## Ni2Pt [C2/m]
DFT (r2SCAN) results
maximum local moment m_max: 0.92 Bohr magnetons
μ_0M: 0.61 T
abs((N_↑ − N_↓)/(N_↑ + N_↓)) at E_F: 68 %
energy gain of the FM state over the most stable alternative spin configuration: 12.9 meV per magnetic atom

## hexagonal Lu2ReRu3 [P6_3/mmc, hexagonal], (10-11) surface
DFT (r2SCAN) results
surface energy σ: 2.32 J m⁻²

## Ta5Mo2As2 [I4/mmm]
r2SCAN+rVV10 results
formation energy per atom: -0.35 eV atom⁻¹

## orthorhombic Re2O7 [Cmc2_1, orthorhombic], (100) surface
DFT (r2SCAN) results
surface energy σ: 0.07 J m⁻²

## Cu3VO4 [P-43n]
DFT (r2SCAN) results
mean atomic volume: 10.8 A^3/atom

## rhombohedral CsLiO [R-3m, rhombohedral]
optB86b-vdW results
formation energy per atom: -1.44 eV atom⁻¹

## monoclinic MgAl2Te4 [Pc, monoclinic]
hybrid DFT (HSE06) results
calculated band gap: 2.76 eV

## tetragonal AlNbO4 [I4_1md, tetragonal]
DFT (r2SCAN) results
net spin moment: 0.00 μ_B/atom

## calcite-type ZnCO3
hybrid DFT (HSE06) results
calculated minimum direct energy gap: 6.82 eV

## Ta2Co3Si [P63/mmc]
DFT (r2SCAN) results
remark: the magnetic order is undecided
maximum local moment m_max: 0.08 Bohr magnetons
μ_0M: 0.06 T
abs((N_↑ − N_↓)/(N_↑ + N_↓)) at E_F: 12 %
energy gain of the FM state over the most stable alternative spin configuration: 0.0 meV per magnetic atom

## orthorhombic Hf3Os2AuIn [Cmmm, orthorhombic]
revTPSS results
formation energy per atom: -0.47 eV atom⁻¹

## trigonal CsCuPd3Se4 [P3m1, trigonal], interstitial H
the study of a defect (r2SCAN+rVV10, against HSE06's band edges) results
defect formation energy at mid-gap under the most favorable growth conditions: 1.52 eV